Calculated properties

r2SCAN predicts that the (101) surface of Ca3Au (space group Pnma) has a surface energy of 0.61 J/m2.